Computed values

[r2SCAN+rVV10] low-cristobalite SiO2(101) (single-silanol coverage: 4.9 nm⁻²), band of the Si-O stretch of O bonded to Si and Y (the higher in wavenumber of 2 such; one mode per cell) at the reacting site after the step Y-O-H* + HfCl4 → Y-O-HfCl3* + HCl (earlier: YCp3 binds at O-H and loses Cp as CpH, then H2O replaces the grafted group's Cp with OH, releasing CpH (twice)), 1.6 nm² supercell (remark: not checked against measurements; one OH had gained or lost an atom beforehand, which the equation doesn't show; the product may have lower forms): surface-normal component of the infrared intensity per cell = 360 km/mol